{"compound": "amorphous phase of InGaZnO₄ (3 K/ps quench)", "system": "O atom (bonded to 2 In and 1 Ga; 3.47 Å from the defect) at interstitial H (charge +1; as a hydroxyl; nearest metals Ga at 2.4 Å, Zn at 2.5 Å, In at 2.9 Å, Zn at 3.0 Å and Ga at 3.3 Å)", "method": "r²SCAN", "remark": "not checked against measurements; a learned potential made the glass; without the cell's charged background, about 0.2 eV higher per unit of positive charge; with the core hole its sign may differ", "initial-state contribution to the O 1s binding energy shift from the average over O atoms in the defect-free film [eV]": -0.28, "initial-state oxygen 1s core-electron binding energy minus that of the same atom without the defect [eV]": -0.03}